Crystal  Symmetry  Method  Remark  Formation energy [eV per atom]
In2BiSbO8  Immm  GGA-PBEsol  -  -1.36
Mg4Sn3GeN8  P1  LDA  doubtful: it includes the strain energy of another functional's geometry  -0.84
NaScOsH6  F-43m  PBEsol+D3(BJ)  -  -0.49
Mg2InSbN4  Pmn2_1  SevenNet-0 (machine-learned potential)  -  -0.32
Zn2Cd2SSe2Te  Amm2  SCAN  doubtful: it includes the strain energy of another functional's geometry  -0.65
VMo2P3  R32  LAK  doubtful: it includes the strain energy of another functional's geometry  -0.68
CsCa4P2As  P4/mmm  r²SCAN  -  -1.09
LiNaGeF6  P312  PET-MAD-S 1.6 (machine-learned potential)  -  -2.97
SrInO6I  P312  GAM  -  -1.23
Zr2Hf3TiO2  Imm2  r²SCAN  -  -1.49
PtAlGe  F-43m  r²SCAN  -  -0.69
Pd5In  P-62m  MACE-MPA-0 (machine-learned potential)  -  -0.31
Pb5SnS4Se2  P-3m1  PET-OMAD-S (machine-learned potential)  -  -0.53
TiTaCu2  P-6m2  r²SCAN+SOC  -  0.23
TiAg3S4  P-43m  MACE-MPA-0 (machine-learned potential)  -  -0.48
beta-TaNO  -  MS0  doubtful: it includes the strain energy of another functional's geometry  -1.97
KNaSn2Cl6  R3  r²SCAN  -  -1.55
HfZr2TiN4  Cmmm  GGA-PBEsol  -  -1.87
LaCu2SnGe  I4mm  AM05  -  -0.52
Sc2InAlN4  R-3m  GGA-PBEsol  -  -1.26
Na3SbS4  P-43m  LAK  doubtful: it includes the strain energy of another functional's geometry  -0.96
InGa3AlN5  Imm2  optB88-vdW  doubtful: it includes the strain energy of another functional's geometry  -0.67
BaCd2S3  Immm  r²SCAN  -  -1.23
Cs2RuCl6  Fm-3m  r²SCAN  doubtful: the run may have ended in a false, metastable or unconverged electronic or spin state  -1.54
NaLi2F3  I4/mmm  r²SCAN-L  -  -2.89
Nb2Ta2GeSi  P4mm  r²SCAN  -  -0.43
Sr2Li2MgO2Se2  I4/mmm  GGA-PBEsol  -  -2.10
SrPtGa  P6_3/mmc  SevenNet-l3i5 (machine-learned potential)  -  -0.83
Mg3Y2O6  R3m  GGA-PBEsol  -  -2.97
Cs2KI3  P-3m1  LDA  doubtful: it includes the strain energy of another functional's geometry  -1.77
ZrPt2Cu  I4/mmm  SevenNet-0 (machine-learned potential)  -  -0.80
LaPtNiSi  R3m  PET-OMat-S (machine-learned potential)  -  -0.85